Computed values

C2/c clinoferrosilite (iron(II) metasilicate), (110) surface plane | r2SCAN+U (remark: with the H2O split) | adsorption energy for H2O bound to a cationic metal or metalloid centre: -1.10 eV | adsorption energy difference (CO minus H2O) at a metal or metalloid cation site: 0.55 eV
Li4Ni3Fe3Sn2O16 [Cm], (010) surface plane | r2SCAN+U (remark: with the H2O split) | adsorption energy for H2O bound to a cationic metal or metalloid centre: -2.79 eV
spinel cadmium gallium oxide, (100) surface plane | r²SCAN | adsorption energy for H2O bound to a cationic metal or metalloid centre: -1.11 eV | adsorption energy for NH3 bound to a cationic metal or metalloid centre: -1.09 eV | adsorption energy difference (H2O minus NH3) at a metal or metalloid cation site: -0.02 eV
ZnCoFe4O8 [F-43m], (100) surface | r2SCAN+U | adsorption energy for H2O bound to a cationic metal or metalloid centre: -1.26 eV | adsorption energy for NH3 bound to a cationic metal or metalloid centre: -1.31 eV | adsorption energy difference (H2O minus NH3) at a metal or metalloid cation site: 0.05 eV
BaSrCaWO6 [Pc], (001) surface plane, on: cation | r²SCAN (remark: with the H2O split) | adsorption energy for H2O bound to a cationic metal or metalloid centre: -2.04 eV | adsorption energy difference (CO minus H2O) at a metal or metalloid cation site: 1.76 eV
BaGd2O4 [Pnma], (001) surface | r²SCAN (remark: with the H2O split) | adsorption energy for H2O bound to a cationic metal or metalloid centre: -1.68 eV | adsorption energy difference (H2O minus NH3) at a metal or metalloid cation site: -0.81 eV
HoFeO3 [Pnma], (121) surface | r2SCAN+U (remark: with the H2O split) | adsorption energy for H2O bound to a cationic metal or metalloid centre: -1.80 eV | adsorption energy difference (H2O minus NH3) at a metal or metalloid cation site: -0.52 eV
SrCa3O4 [Pm-3m], (100) surface plane | r²SCAN (remark: with the H2O split) | adsorption energy for H2O bound to a cationic metal or metalloid centre: -1.21 eV | adsorption energy difference (H2O minus NH3) at a metal or metalloid cation site: -0.66 eV
Ho2Mn2O7 pyrochlore, (110) surface plane, on: cation | r²SCAN (remark: with the H2O split) | adsorption energy for H2O bound to a cationic metal or metalloid centre: -2.89 eV | adsorption energy difference (H2O minus NH3) at a metal or metalloid cation site: -1.75 eV
PbZrO4 [I41/a], (001) surface | r²SCAN | adsorption energy for H2O bound to a cationic metal or metalloid centre: -0.96 eV | adsorption energy for NH3 bound to a cationic metal or metalloid centre: -1.06 eV | adsorption energy difference (H2O minus NH3) at a metal or metalloid cation site: 0.10 eV
3R-copper(I) gallium oxide, (01-12) surface plane | r²SCAN | adsorption energy for H2O bound to a cationic metal or metalloid centre: -0.69 eV | adsorption energy for NH3 bound to a cationic metal or metalloid centre: -0.92 eV | adsorption energy difference (H2O minus NH3) at a metal or metalloid cation site: 0.23 eV